Calculated properties

1. tetragonal ordered Si₀.₅Ge₀.₅C in P4̄m2, #115: r2SCAN mean atomic volume 11.1 Å3/atom
2. Ba2PtAs2 in C2/m: r2SCAN mean atomic volume 29.0 Å3/atom
3. rhombohedral Ba₂SrIn₃Sn₃H₃ in R3, #146: PBEsol mean atomic volume 24.9 Å3/atom
4. tetragonal Cs₂MgBr₄ in I4/mmm, #139: LDA mean atomic volume 33.5 Å3/atom
5. monoclinic Ca₃Y₃P₃TeS₂ in Cm, #8: r2SCAN mean atomic volume 24.7 Å3/atom
6. rhombohedral ordered Zr₀.₅Ti₀.₅As in R3m, #160: PET-OMat-S (machine-learned potential) mean atomic volume 19.1 Å3/atom
7. Pd2Au3Sn2 in C2/m: WC mean atomic volume 18.1 Å3/atom
8. orthorhombic Sc₂Ru₃Al in Cmmm, #65: PET-MAD-S 1.6 (machine-learned potential) mean atomic volume 15.4 Å3/atom
9. hexagonal BaHg₂Ga₃ in P6/mmm, #191: HSE12s mean atomic volume 24.6 Å3/atom
10. Cd6Sn2S4Te3Se in Fmm2: r2SCAN mean atomic volume 24.6 Å3/atom
11. monoclinic ordered Hg₀.₂₅Cd₀.₇₅S₀.₅Se₀.₅ in Cm, #8: PET-MAD-S 1.6 (machine-learned potential) mean atomic volume 27.3 Å3/atom
12. orthorhombic Ta₃Ir₂PdGaAl₂ in Amm2, #38: PBEsol mean atomic volume 15.4 Å3/atom
13. rhombohedral RuCo₅Ni in R3m, #160: PET-OMat-S (machine-learned potential) mean atomic volume 11.4 Å3/atom
14. Ga4PBi3 in P-43m: rSCAN mean atomic volume 28.8 Å3/atom
15. tetragonal ordered Mo₀.₅W₀.₅Rh₃Al₂ in I4/mmm, #139: optPBE-vdW mean atomic volume 14.0 Å3/atom
16. orthorhombic Rh₄Cu₃NiAl₄ in Amm2, #38: r2SCAN mean atomic volume 15.5 Å3/atom